Computed values

[DFT-LDA] Sr3Ag2Zn2P4 (P-3m1): density of states within about 0.4 eV of the Fermi level = 0.118 states/eV per atom